Simulation summary

1. orthorhombic NbReSi₂ (niobium rhenium silicide) [Pbam]: DFT-r2SCAN density 9.45 g/cm³, energy above competing phases 110 meV/atom, cohesive energy 6.26 eV/atom, states at Fermi level 0.52 per eV per atom